First-principles data

Task: estimate the r²SCAN+rVV10 result for the clean m-ZrO₂(1̄11) surface with an adsorbed W_3 cluster (lowest-energy structure lying parallel to the surface).
Answer: shortest W-W internuclear distance in the cluster 2.22 Å, minimum distance to surface O atoms 2.04 Å, net atomic charge summed over the cluster, Bader method 0.89 e, Σm_Hirshfeld over the cluster atoms (spin only) 0.0 μB and binding energy of the cluster to the surface, relative to the free cluster in the same frozen geometry (positive if bound) 6.75 eV

Q: What does r²SCAN+rVV10 give for W_4 cluster on the clean NiAl(110) surface (most stable structure that is 3D or stands on the surface)?
A: The shortest W-W internuclear distance in the cluster is 2.45 Å, the minimum distance to surface Ni atoms is 2.41 Å, the net atomic charge summed over the cluster, Bader method is -0.09 e, the Σm_Hirshfeld over the cluster atoms (spin only) is 0.0 μB and the binding energy of the cluster to the surface, relative to the free cluster in the same frozen geometry (positive if bound) is 9.32 eV.